Computed values

- NaMg2TcN4 (Pmn21, No. 31): hybrid DFT (HSE06) computed band gap 3.1 eV
- CsNaTiO3 (Cmcm, No. 63): GW (G₀W₀@r2SCAN) computed band gap 6.0 eV